Simulation summary

| compound | system | theory | remark | result |
|---|---|---|---|---|
| F-43m GaP containing 7.7×10²⁰ cm⁻³ of Be_Ga defects (3.12% of Ga sites) | periodic neutral impurities, r2SCAN lattice of the undoped host, spin-orbit coupling neglected | LAK on r²SCAN geometries | not checked against measurements | penetration of the Fermi level into the valence band of the impurity-free host with as many holes in a uniform negative background 0.207 eV |
| F-43m InSb containing 9.0×10²⁰ cm⁻³ of Mg_In defects (6.25% of In sites) | periodically arranged neutral impurities, cell dimensions from r2SCAN+rVV10 for the undoped crystal, no spin-orbit interaction | DFT (r2SCAN) | not checked against measurements | hole Fermi energy measured down from the top of the valence band 0.288 eV; E_C − E_F 0.541 eV |